- tetragonal InSb2O4Br in P4/mmm: HSE06 E_f -1.28 eV per atom